| Formula | Theory | Remark | per-path rate constant for adatom hopping on the terrace at 25 °C [s⁻¹] | per-path rate constant for adatom hopping on the terrace at 100 °C [s⁻¹] | per-path rate constant for adatom hopping on the terrace at 250 °C [s⁻¹] | per-path rate constant for adatom hopping on the terrace at 400 °C [s⁻¹] |
|---|---|---|---|---|---|---|
| a single Al adatom at a B step (with a triangular microfacet) of Cu(111) | transition-state theory on r2SCAN+rVV10 | this method missed its lab check on barriers; the adatom is metastable, as it's lower once it enters or rearranges the surface; only a scale, as the barrier is under 3 kT | 5.1e+11 | 7.1e+11 | 1e+12 | 1.3e+12 |